DFT results

Task: estimate the GGA-PBEsol result for L10 TiRh.
Answer: Ti spin moment 0.00 μB

Task: estimate the r2SCAN with its own U and V result for TiOBr (titanium oxybromide) [Pmmn] (on the r2SCAN+U+rVV10 structure).
Answer: Ti spin moment 0.71 μB

Q: What does r2SCAN0 give for eta-Ti4Ni2O?
A: The Ti spin moment is 0.56 μB and the Ni spin moment is 0.70 μB.

Task: estimate the PBE+D3 result for γ-TiAl [P4/mmm].
Answer: Ti spin moment 0.00 μB

Q: What does RPBE give for TiOCl (titanium(III) oxychloride) [Pmmn] (remark: it relaxed far from the starting structure)?
A: The Ti spin moment is 0.35 μB.

Task: estimate the r2SCANh result for CdI2-type TiCl2 [P-3m1].
Answer: Ti spin moment 1.51 μB

Task: estimate the LAK result for Ti4O7 (tetratitanium heptoxide) [P-1].
Answer: Ti spin moment 0.41 μB

Task: estimate the vdW-DF-cx result for A15 Ti3Ir.
Answer: Ti spin moment 0.00 μB

Q: What does r2SCAN+D3 give for C14 TiCr2?
A: The Ti spin moment is 0.00 μB and the Cr spin moment is 0.00 μB.

Q: What does r2SCAN+rVV10 give for half-Heusler TiNiSb?
A: The Ti spin moment is 0.41 μB.

Q: What does OFR2 give for Ti5Si3 (pentatitanium trisilicide) [P63/mcm]?
A: The Ti spin moment is 0.00 μB.

Task: estimate the r²SCAN result for spinel LiTi2O4 [Fd-3m].
Answer: Ti spin moment 0.22 μB

Task: estimate the rev-vdW-DF2 result for TiAu2 [I4/mmm].
Answer: Ti spin moment 0.41 μB

Task: estimate the HSEsol result for B2 TiFe.
Answer: Ti spin moment 1.26 μB and Fe spin moment 2.62 μB

In experiments on YTiO3 (Pnma), the ordered moment is 0.77 μB (powder, for Ti, low temperature, neutron diffraction).
Task: estimate the vdW-DF-cx result for perovskite YTiO3 [Pnma].
Answer: Ti spin moment 0.62 μB

Task: estimate the SCAN result for beta-Ti3Au.
Answer: Ti spin moment 0.00 μB